DFT results

## the reaction HCOO* → HCO* + O* on Ni(111)
harmonic transition-state theory on RPBE//rev-vdW-DF2 results
log₁₀ of the forward rate constant kf (s⁻¹) at 200 °C: -1.3
log₁₀ of the forward rate constant kf (s⁻¹) at 300 °C: 1.1
log₁₀ of the forward rate constant kf (s⁻¹) at 400 °C: 2.7
lg(k_rev/s⁻¹) at 300 °C, site-normalised, unit coverages: 5.9

## amorphous InGaZnO4 (cooled at 3 K/ps), Zn atom (bonded to 4 O; 3.29 Å from the defect) at an O vacancy holding two H (charge +2; as one H on metal and a hydroxyl; the missing O was bonded to 2 In, 1 Ga and 1 Zn; nearest metals Ga at 1.9 Å, Zn at 2.1 Å, In at 2.3 Å, In at 2.5 Å and Zn at 3.3 Å)
DFT-r2SCAN results
remark: not checked against measurements; a learned potential made the glass; without the cell's charged background, about 0.2 eV higher per unit of positive charge; with the core hole its sign may differ
initial-state Zn 1s core-level binding energy shift relative to the Zn average in the defect-free film: -0.04 eV
initial-state contribution to the Zn 1s binding energy shift, referenced to the same atom with no defect present: 0.15 eV

## prereactive complex in the gas-phase abstraction reaction of NbCl₅ with SiCl₃ forming NbCl₄ and SiCl₄, spin doublet
ωB97M-V//ωB97X-D3(BJ) results
remark: not checked against measurements
enthalpy relative to the separated reactants at 298 K: -17.0 kJ/mol

## cobalt (Co) in P6₃/mmc, no. 194, unsupported 1.78-nm-thick nanosheet with (0001) faces, made, 9 monolayers
RPBE on rescaled PBEsol geometries results
remark: this method missed its lab check on elements' work functions
electron work function: 4.73 eV

## electron-induced dipolar dissociation of gaseous AlH(PH₃) into H⁻ and Al(PH₃)⁺
B2GP-PLYP-D3(BJ)//ωB97X-D3(BJ) results
remark: not checked against measurements
thermodynamic threshold (T = 0 K): 7.70 eV

## bare, unpassivated (110) RuAl, surface Ru atom (bonded to 6 Al and 4 Ru, and to C of the adsorbate; 0.1 Å above the adsorbate-free surface's top heavy atom) beside reacted GaMe3 (split into CH3Ga (on Ru), CH3 (on Ru) and CH3 (on Al and Ru)), 1.00 nm⁻² coverage
RPBE ΔSCF on r2SCAN+rVV10 geometries results
remark: its lab check passed, but had no case like this; its calibration, in a metal, may not carry over; other products may be lower
Ru 3d5/2 core-electron binding energy (CEBE) from EF on a scale anchored to one measured line: 278.82 eV

## polar orthorhombic (Pca21) ZrO2 with La on 6.25% of the cation sites, Si on 3.12% of the cation sites and compensating vacancies on 1.56% of the O sites, stress-free, one quasi-random Zr29La2SiO63 cell, uniform polarization reversal through the tetragonal structure
DFT (LDA) results
remark: the same calculation in r2SCAN+rVV10 missed its lab check; probably an upper bound; real films switch at far lower fields
ideal coercive field from the steepest point of the switching energy profile, forward: 12.6 MV/cm
ideal coercive field from the steepest point of the switching energy profile, backward: 10.1 MV/cm

## gaseous MoFCl4⁻, triplet, anion of: tetrachlorofluoromolybdenum
PBE0-D3(BJ)//ωB97X-D3(BJ) results
remark: the singlet is spin-contaminated, so the true gap is probably about twice this
ΔE(triplet → singlet) excluding zero-point energy: 0.33 eV

## titanium trialuminide (TiAl₃) in I4/mmm, no. 139, point defect Mn(Ti)
DFT-r2SCAN results
remark: not checked against measurements
Mn impurity formation energy, referenced to bulk Mn and bulk Ti: 1.06 eV

## an SnS-type monolayer of SnTe, at +4% strain along the zigzag axis with the other axis held, relaxed from a polar start
DFT-r2SCAN results
remark: not checked against measurements
VBM relative to the vacuum level above: -4.667 eV
CB edge position vs. top vacuum level: -3.514 eV

## van der Waals stack of 3 WS₂ monolayers in an AbA–CaC–AbA arrangement, notation starts at the bottom, capitals mark anions, subject to a perpendicular field D/ε0, positive when directed upward, structure kept fixed, step is the potential change from the lower vacuum to the upper, net of the bare applied-field drop
rev-vdW-DF2 results
remark: not checked against measurements
potential step at an applied field of -2 V/nm: -3118.3 mV
potential step at an applied field of -1 V/nm: -1559.0 mV
potential step at an applied field of -0.4 V/nm: -623.7 mV
potential step at an applied field of 0 V/nm: 0.0 mV
potential step at an applied field of 0.4 V/nm: 623.7 mV
potential step at an applied field of 1 V/nm: 1559.0 mV

## a-HfO₂ (6.7 OH/nm²), reaction O-[C5H13O2Si]* + Hf(MeCp)2Me(OMe) → O-Hf(MeCp)2(OMe)* + [C5H13O2Si]Me* (Hf(MeCp)2Me(OMe) = methoxo(methyl)bis(methylcyclopentadienyl)hafnium) at a full inhibitor layer of trimethoxy(propyl)silane (bound by Si(nPr)(OMe)3 + H* → SiC5H13O2* + CH4O; 2.5 per nm²), less one molecule per cell,, at a gas pressure of 10 Pa, in a 1.19 nm² simulation cell
transition-state theory on rev-vdW-DF2//r2SCAN+rVV10 results
remark: not checked against measurements; a spectator ligand has slipped on or left its metal; an unconfirmed saddle; one patch of a glass that a learned potential made; with estimated vibrations
log10 of the surface reaction rate constant relative to the adsorbed state, k in s⁻¹, T = 250 °C: -10.6

## Cl_O in a stack of (010)-oriented m-HfO₂ between (001)-oriented TiN electrodes with an O excess of 7.5 nm⁻², 9.6 angstrom from the electrode's outer atomic plane at interface no. 1, inside monoclinic HfO₂, bonding partners 3 Hf, 9.4×10¹³ per square centimetre
DFT-HSE06 results
remark: one site in one model; not checked against measurements
defect formation energy, EF set by the metal electrode, μ from the total energies of the Cl₂ and O₂ molecules: 4.68 eV

## GaMe3 adsorbed on α-cristobalite SiO2(101) with 4.9 Si-CH3 per nm², molecularly adsorbed at 0.61 per nm²
rev-vdW-DF2//r2SCAN+rVV10 results
remark: not checked against measurements
energy of adsorption, negative when adsorption is favorable: -0.35 eV

## bare wurtzite ZnO(10-10) surface, N atom (in C9H24HfN3; bonded to 2 C and Hf, and to Zn of the surface; one of 2 alike) of the adsorbed product of the step Hf(NEtMe)4 → Hf(NEtMe)3* + NEtMe*, 0.75 nm⁻² coverage
r2SCAN+rVV10 results
remark: the product may have lower forms
d(N–C): 1.48 Å
d(N–Hf): 2.28 Å
interatomic distance of the N-Zn bond (adsorbate to substrate): 2.04 Å
vertical distance above the highest heavy atom of the adsorbate-free surface: 1.8 Å

## the Ru adatom on hcp Ru(10-12), ideal cut, lowest-energy termination
DFT-PBEsol results
remark: the same calculation in r2SCAN missed its lab check
Em (∥ [010]): 1.07 eV
Ea (E_f + Em) for diffusion along [010]: 1.48 eV
Em (⊥ [010]): 2.04 eV
diffusion activation energy EA ⊥ [010] (formation plus migration): 2.45 eV

## amorphous indium gallium zinc oxide with an atomic ratio of In:Ga:Zn = 2:1:3, O atom (bonded to 1 In, 1 Ga and 2 Zn; 2.99 Å from the defect) at interstitial H (charge -1; as H on metal; nearest metals Zn at 1.6 Å, Zn at 1.9 Å, Zn at 2.8 Å, Zn at 3.0 Å and In at 3.1 Å)
DFT-r2SCAN results
remark: not checked against measurements; a learned potential made the glass; the structure isn't a minimum in HSE06; usually not the lowest form at this charge; without the cell's charged background, about 0.2 eV higher per unit of positive charge; with the core hole its sign may differ
initial-state O 1s core-level binding energy shift relative to the O average in the defect-free film: 0.64 eV
initial-state contribution to the O 1s binding energy shift, referenced to the same atom with no defect present: 0.16 eV

## gallium(III) nitride (GaN), point defect Si(N), total magnetic moment 1 μB for q = 0 and 0 μB for q = -1
DD-r2SCAN results
remark: such barriers missed their lab check, and real ones can be far lower
classical barrier to electron trapping by the defect in charge state 0, from configuration-coordinate curves: 0.52 eV
Marcus-theory energy barrier to electron capture, initial charge 0: 0.61 eV
Marcus barrier height for hole trapping at the defect with charge -1: 0.96 eV

## cleavage of the Ge–O bond by aqueous F⁻ in the Ge(OH)₂F-OGe(OH)₃ cluster model of GeO₂, plus 3 explicit H2O, etchant conc. 1 M, proceeding associatively
ωB97M-V/C-PCM//B3LYP-D4 results
remark: this method missed its lab check
Gibbs free energy barrier at 25 °C (largest rise from the reactants or any preceding minimum): 50.4 kJ/mol
log10(k_Eyring/s⁻¹) per bond at 25 °C with 1 mol/L etchant: 4.0

## alpha-aluminum oxide in R-3c, no. 167, point defect Be(Al), charge -1, atom: O with 3 Al at 1.78 to 1.87 Å, 2.5 Å from the defect
DFT-r2SCAN results
ground-state partial charge on oxygen from Bader analysis: -1.65 e
shift in the QTAIM atomic charge of O from its value in the defect-free crystal: 0.02 e

## gas-phase fragmentation reaction [PtBr₂(CO)]⁺ → [CO]⁺ + PtBr₂
ωB97M-V//ωB97X-D3(BJ) results
remark: not checked against measurements
0 K dissociation energy: 6.26 eV

## w-AlN:In with In at 16.7% of cation sites, 0 GPa, Al₄₀In₈N₄₈ quasirandom supercell, single configuration
DFT-HSE06 results
remark: the same calculation in r2SCAN+rVV10 missed its lab check
electromechanical coupling factor kt²: 5.7 %

## isolated neutral Sc–Au atom pair, lowest-energy electronic solution found, vs. two non-interacting atoms
scalar-relativistic CCSD(T) results
remark: not checked against measurements
interaction energy ΔE_int at 1.6 Å: 10.31 eV
interaction energy ΔE_int at 1.8 Å: 2.776 eV
interaction energy ΔE_int at 2 Å: -0.544 eV
interaction energy ΔE_int at 2.2 Å: -1.908 eV

## antipolar o-HfO₂ (Pbca) containing 6.25% Gd and 6.25% Sc on a cation basis plus compensating V_O on 3.12% of the O sublattice, 0 GPa, Hf₂₈Gd₂Sc₂O₆₂ quasirandom supercell, single configuration
DFT (LDA) results
remark: not checked against measurements
relative energy with respect to the ferroelectric Pca2_1 phase: -3.8 meV per formula unit

## S substituting for Cu at the coincidence interface of Al-terminated θ-CuAl2(001) with O-terminated α-quartz SiO2(0001), substituting on the most open Cu site, one solute atom per 1.08 nm², matched at 3:5 surface cells, rotated by 15°, SiO2 strained by 3.5% and -0.4%
DFT-r2SCAN results
remark: not checked against measurements; an idealized interface, with no sites tried inside the SiO2; the partner has distorted; the solute relaxes over 1 Å off that site
solute binding energy relative to a substitutional site in bulk CuAl₂, negative if bound: -2.39 eV

## CH₃CH₂CH₃(ads) → CH₃CHCH₃(ads) + H(ads) on NiSi(111) with mixed Ni/Si termination
r2SCAN+rVV10//rev-vdW-DF2 results
remark: the same calculation in rev-vdW-DF2 missed its lab check
transition-state energy relative to the adsorbed reactant: 1.01 eV
transition-state level on the energy profile, with the gas-phase reactant as zero: 0.65 eV

## reaction Ir(MeCp)(cod)* → Ir(cod)* + (MeCp)* on Ir(111), cod: 1,5-cyclooctadiene
harmonic transition-state theory on r2SCAN+rVV10//rev-vdW-DF2 results
remark: the same calculation in rev-vdW-DF2 missed its lab check on barriers; the saddle is mainly another motion than the bond's breaking
log₁₀ of the forward rate constant kf (s⁻¹) at 200 °C: 4.0
log₁₀ of the forward rate constant kf (s⁻¹) at 300 °C: 5.6
log₁₀ of the forward rate constant kf (s⁻¹) at 400 °C: 6.8
lg(k_rev/s⁻¹) at 300 °C, site-normalised, unit coverages: -20.8
reactive sticking coefficient at 300 °C (log10): 0.0

## gaseous GeF2I2, name: difluorodiiodogermane
ωB97M-V//ωB97X-D3(BJ) results
remark: not checked against measurements; probably a little low, as the bonds to iodine come out too short
vertical first electron affinity: 1.08 eV
vertical detachment energy (VDE) of the anion: 3.43 eV

## amorphous indium gallium zinc oxide with an atomic ratio of In:Ga:Zn = 3:1:1, O atom (bonded to 3 In and 1 Zn; 3.55 Å from the defect) at interstitial H (charge -1; as a hydroxyl; nearest metals In at 2.5 Å, Zn at 2.7 Å, In at 2.7 Å, In at 2.8 Å and In at 3.1 Å)
DFT-r2SCAN results
remark: such values missed their lab check; a learned potential made the glass; it may ionize in a larger cell; metals trap two of the electrons, and in HSE06 such forms are almost never as stable as charge +1; includes a lasting rearrangement of the glass
¹⁷O quadrupole coupling constant (C_Q): 2.73 MHz
EFG asymmetry parameter η: 0.43

## cleavage of fluorine from surface-bound SiHF, with SiH and F both staying adsorbed, on tetragonal WSi₂(112) terminated by silicon
optB88-vdW//rev-vdW-DF2 results
remark: not checked against measurements; the surface itself rearranges
ΔEr (each adsorbed species calculated separately): -0.32 eV

## bare (111)-oriented silver surface, ordered monolayer of the phosphonic acid C12H27O3P (R-PO(OH)2 → RPO3H* + ½ H2, R = dodecyl), 2-molecule cell, 3.97 molecules/nm²
r2SCAN+rVV10 on rev-vdW-DF2 geometries results
remark: not checked against measurements
grafting energy per molecule from the vapour onto the ungrafted surface (favourable when negative): -2.31 eV
substrate workfunction (WF) before SAM deposition: 4.56 eV

## gas-phase reaction BH2(OiPr) → BH3 + Me2CO
transition-state theory on ωB97M(2)//PBE0-D3(BJ) results
remark: not checked against measurements; the saddle lies below the separated products
log10[k∞(200 °C)/s⁻¹]: -6.9
log10[k∞(300 °C)/s⁻¹]: -3.2
log10[k∞(400 °C)/s⁻¹]: -0.6